Simulation summary

compound & case & functional & remark & Arrhenius E$_a$ of the reaction from the adsorbed state at 250 °C [eV] & base-10 logarithm of the unimolecular rate constant from the adsorbed state in s⁻¹ at 250 °C \\
\hline
amorphous HfO$_2$ surface with an OH density of 6.7 nm⁻² & reaction MoOCl4 → MoOCl3* + Cl*, 1.19 nm² cell, gas at 10 Pa & transition-state theory on optB88-vdW//r²SCAN+rVV10 & r2SCAN+rVV10 missed its lab check on sticking probabilities; a lower path may exist; a proton moves first, over the path's highest saddle; includes a rearrangement of the surface; one patch of a glass that a learned potential made; other bonds change too & 0.39 & 8.4 \\